Computed values

- 4H-silicon carbide, Be atom occupying a Si lattice site neighboring a Ge atom occupying a Si lattice site (BeSi–GeSi), 4H polytype, charge -1, spin 1/2, on the hexagonal site of Si and the hexagonal site of Si, about C1 symmetry, nucleus: C with 4 Si at 1.89 to 1.90 Å, 2.96 Å from the atom with the most spin: r2SCAN on HSE06 geometries (remark: in a test radical the isotropic part was over 25% off the all-electron value) isotropic HFCC for ¹³C 16.8 MHz, b(¹³C) (where A∥ = a + 2b) 7.99 MHz
- carbon (Fd-3m, cubic), Ga on a lattice site (GaC), charge +1, spin 1, about C3v symmetry, nucleus: C with 4 C at 1.51 to 1.56 Å, 1.51 Å from the atom with the most spin, mean of 6 alike: DD-PBE0 on HSE06 geometries (remark: probably depends on the cell's size) isotropic HFCC for ¹³C -3.12 MHz, b(¹³C) (where A∥ = a + 2b) 1.74 MHz, spin density integrated over the atom's Voronoi cell 0.024 electrons